HSE06 run on pyrochlore Lu2Ge2O7 finished: computed energy gap = 5.39 eV